Simulation summary

| Formula | Space group | System | Theory | Remark | Result |
|---|---|---|---|---|---|
| bare Cu(111) | - | RuO4 adsorbed on a full inhibitor layer of iodoethane (bound by EtI → C2H5* + I*; 2.7 per nm²), less one molecule per cell,, 1.48 nm² cell | transition-state theory on rev-vdW-DF2//r2SCAN+rVV10 | not checked against measurements; with estimated vibrations | Arrhenius parameter Ea of molecular desorption at 250 °C 2.73 eV; log10 of the molecular desorption rate constant in s⁻¹ at 150 °C -15.5; log10 of the molecular desorption rate constant in s⁻¹ at 250 °C -9.3; log10 of the molecular desorption rate constant in s⁻¹ at 350 °C -5.1 |
| InGaZnO₄ in a low-density amorphous state at 5.24 g/cm³ | - | Ga atom (bonded to 4 O at 1.83 to 1.92 Å), quenched, defect-free, sample ID 7 | LAK on r2SCAN geometries | such values missed their lab check; a learned potential made the glass | gallium-71 quadrupolar coupling C_Q 20.2 MHz |
| gas-phase ligand exchange between TiCl₄ and Al(N(CH₃)₂)3 to form Ti(N(CH₃)₂)Cl₃ and Al(N(CH₃)₂)2Cl | - | - | ωB97X-D3(BJ) | - | r_Ti–N (new bond in product 1) 1.81 angstrom; Mayer bond order of the new Ti-N bond in the first product 1.24; q_Ti (Hirshfeld, product 1) 0.43 e; length of the newly formed Al–Cl bond in the second product 2.10 angstrom; Mayer bond index for the Al-Cl bond formed in the second product 1.13; Al Hirshfeld charge (product 2) 0.57 e |
| gaseous TiF2Cl | - | name: chlorodifluorotitanium | CCSD(T)//ωB97X-D3(BJ) | not checked against measurements; a large triples correction | IE_ad 9.25 eV |
| monoclinic HfO2 | P21/c | vacancy of O, charge -2, spin 1, on the O site with 4 Hf at a mean 2.20 Å, about C1 symmetry, nucleus: O with 4 Hf at 2.12 to 2.25 Å, 2.25 Å from the atom with the most spin | r2SCAN on HSE06 geometries | the ground state is unsure; in a test radical the isotropic part was over 25% off the all-electron value | ¹⁷O hyperfine coupling (Axx + Ayy + Azz)/3 -9.30 MHz; ¹⁷O anisotropic hfi parameter (A∥ − a)/2 -2.44 MHz |
| the reaction W(CH3)* + H* → W* + CH4* on Si-terminated tetragonal WSi2(112) | - | - | rev-vdW-DF2 | this method puts whole depositions too far uphill | energy of reaction with all species adsorbed separately 0.89 eV |
| amorphous In-Ga-Zn-O (In:Ga:Zn = 5:1:6) | - | O atom (bonded to 1 Ga and 3 Zn; 3.40 Å from the defect) at interstitial H (charge -1; as H on metal; nearest metals Zn at 1.6 Å, In at 2.0 Å, Zn at 3.0 Å, Ga at 3.1 Å and Zn at 3.2 Å) | LAK on r2SCAN geometries | such values missed their lab check; a learned potential made the glass; usually not the lowest form at this charge | ¹⁷O QCC (C_Q) 3.88 MHz |
| second transition state in the aqueous cleavage of the Si-Si bond of Si(SiH3)3-SiH3 (a cluster model of silicon) by F⁻ | - | 3 further explicit waters, etchant at 1 mol/L, direct path with no adduct; at this point: Si-O forms and H transfer | ωB97M-V/SMD//B3LYP-D4 | - | intrinsic atomic orbital partial charge on the central silicon atom 0.54 e; q_IAO(leaving Si) -0.03 e; WBI of the forming Si–O bond 0.20 |
| β-phase Si₃N₄(0001) covered by 6.0 OH and 6.0 NH per nm² | - | tricarbonyl(cycloheptatriene)molybdenum adsorbed, 1.50 nm² supercell | transition-state theory on optB88-vdW//r2SCAN+rVV10 | not checked against measurements; the slab has a lower form | Arrhenius parameter Ea of molecular desorption at 250 °C 0.79 eV; log10 of the molecular desorption rate constant in s⁻¹ at 150 °C 8.7; log10 of the molecular desorption rate constant in s⁻¹ at 250 °C 10.5; log10 of the molecular desorption rate constant in s⁻¹ at 350 °C 11.7; log10 of the molecular desorption rate constant in s⁻¹ at 450 °C 12.5 |
| gas-phase dissociative ionization e⁻ + SiMe2F(NHSiMe3) → SiMe2F + NHSiMe3⁺ (rearranged) + 2 e⁻ | - | - | PBE0-D3(BJ)//ωB97X-D3(BJ) | not checked against measurements | thermochemical threshold at 0 K 10.57 eV |
| near-interface oxygen vacancy in a-Al₂O₃/a-InGaZn₄O₇ | - | 1.4 Å into the amorphous InGaZn4O7 from interface 2, total charge 0, reaction: the O vacancy + H2 → 2 H on its cations | RPBE | one path at one site in one model; the reactants have a lower arrangement; not checked against measurements | EIS − E(site⁰) − E(H₂, gas) 1.41 eV |
| dissociation of adsorbed NH₂NH into adsorbed NH₂N and H on the Hf/N-terminated HfN(100) surface | - | - | rev-vdW-DF2 | not checked against measurements; the program warned about an electronic state | energy of reaction with all species adsorbed separately 0.59 eV |
| clean ruthenium (0001) surface | - | reaction [C2H5S]* + Ru(EtCp)2 → EtCp* + [C2H5S]Ru(EtCp) (Ru(EtCp)2 = bis(ethylcyclopentadienyl)ruthenium) at a full inhibitor layer of ethanethiol (bound by EtSH → C2H5S* + ½ H2; 6.3 per nm²), less one molecule per cell,, cell footprint 1.57 nm², gas pressure set to 10 Pa | transition-state theory on rev-vdW-DF2//r2SCAN+rVV10 | not checked against measurements; from a constrained structure, not a true saddle; the final products' energy is unknown; with estimated vibrations | log10 of the net turnover frequency in s⁻¹ at 150 °C, neglecting competing reactions -56.7; log10 of the net turnover frequency in s⁻¹ at 250 °C, neglecting competing reactions -46.2; log10 of the net turnover frequency in s⁻¹ at 350 °C, neglecting competing reactions -39.0 |
| aqueous conversion of [BiF(OH)(H2O)3]⁺ (distorted square pyramidal, singlet) to [BiF(OH)(H2O)4]⁺ (pentagonal pyramidal, singlet) | - | reaction balanced with liquid water | ωB97M-V/SMD//B3LYP-D4 with no outer waters | not checked against measurements | standard Gibbs energy difference (products − reactants) at 25 °C 4.6 kJ mol⁻¹ |
| yttrium and tantalum co-doped tetragonal-phase ZrO₂ (P42/nmc), at 3.12% and 3.12% of cation sites, respectively | - | fully relaxed Zr₃₀YTaO₆₄ supercell, one special quasi-random structure | LDA | the same calculation in r2SCAN+rVV10 missed its lab check | relative energy (polar Pca2_1 phase = 0) 8.3 meV per formula unit |
| La4Al5Br2 | Cmmm | r2SCAN structure, axes c < a < b | LAK + Boltzmann transport with a constant relaxation time | the same calculation in r2SCAN missed its lab check on Hall coefficients for a constant mean free path; so anisotropic that a polycrystal's value can lie far from the mean | weak-field ordinary Hall coefficient at 295 K with the magnetic field along the a axis -16.3 ×10⁻¹⁰ m³/C; ordinary low-field Hall coefficient RH for B ∥ b at 295 K (negative for electrons) -14.7 ×10⁻¹⁰ m³/C; low-field ordinary Hall coefficient RH at 295 K for B ∥ c -10.9 ×10⁻¹⁰ m³/C; low-field ordinary Hall constant at 295 K, averaged over field directions (positive if hole-like) -14.0 ×10⁻¹⁰ m³/C |
| reaction CH₂FCl(g) + e⁻ → CH₂Cl⁺(g) + F⁻(g) + e⁻ | - | - | B2GP-PLYP-D3(BJ)//ωB97X-D3(BJ) | not checked against measurements | thermochemical threshold at 0 K 9.95 eV |
| free-standing rock-salt (Fm-3m) AlN(110) slab with 6 cation layers | - | no adsorbates | r2SCAN+rVV10 | not checked against measurements | surface stress along the 2.85 Å cell edge (tensile positive) -8.91 N/m; diagonal component of the surface stress tensor perpendicular to the 2.85 Å lattice vector (tension taken as positive) 10.81 N/m; shear surface stress abs(f12) (axis 1 along the 2.85 Å lattice vector) 0.01 N/m |
| ZrO₂(1̄11) (monoclinic, hydroxylated, bridging OH at 4.5 nm⁻²) | - | F atom (in C2F3O2; bonded to C; one of 3 alike) of the adsorbed product of the step OH* + CF3COOH → O2CCF3* + H2O, adsorbed at a surface density of 0.75 × 10¹⁴ per cm² | PBEsol ΔSCF on r2SCAN+rVV10 geometries | not checked against measurements; the product may have lower forms | chemical shift ΔEb of the fluorine 1s binding energy relative to fluorine bonded to carbon in CF₃COOH vapour -1.51 eV |
| tetragonal MgF₂ | - | P atom occupying a F lattice site | r²SCAN | - | Bader charge on P for defect charge state q = -2 -2.21 e |
| surface reaction AlI₂* + CuI* ⟶ AlI₃* + Cu* on the Al-terminated (001) slab of θ-phase CuAl₂ | - | - | optB88-vdW//rev-vdW-DF2 | the same calculation in rev-vdW-DF2 missed its lab check; the saddle is only one stage's, and another may be higher; DFT didn't follow the whole path | ETS − EIS, with the reactants adsorbed separately as the initial state 0.52 eV |
| regular network O atom close to the interface of amorphous Al₂O₃ on amorphous In₃GaZn₂O₈ | - | 0.4 Å into the amorphous Al2O3 from interface 2, total charge +1, reaction: O-H → H on another O, sought towards the channel's middle | HISS | one path at one site in one model; not checked against measurements | forward activation energy 0.76 eV; activation energy of the reverse reaction 1.32 eV; energy change of the reaction (products minus reactants) -0.55 eV |
| gaseous NbS | - | name: niobium monosulfide | B2GP-PLYP-D3(BJ)//ωB97X-D3(BJ) | the doublet is spin-contaminated, so the true gap may differ much | electronic energy of the doublet relative to the quartet 0.40 eV |
| a shorted capacitor of tetragonal (P4mm) BaTiO3 (001) between SrO-ended SrRuO3(001) electrodes | - | 17 cation planes thick, ending in TiO2, cubic perovskite SrRuO3 strained to fit the film, abrupt single-domain model, planes counted from the interface that the polarization points away from | r2SCAN+rVV10 | not checked against measurements | out-of-plane polar shift between the cation and anion sublattices at cation layer 1 0.10 angstrom; out-of-plane polar shift between the cation and anion sublattices at cation layer 2 0.07 angstrom; out-of-plane polar shift between the cation and anion sublattices at cation layer 3 0.08 angstrom; out-of-plane polar shift between the cation and anion sublattices at cation layer 4 0.07 angstrom; out-of-plane polar shift between the cation and anion sublattices at cation layer 5 0.08 angstrom; out-of-plane polar shift between the cation and anion sublattices at cation layer 6 0.07 angstrom |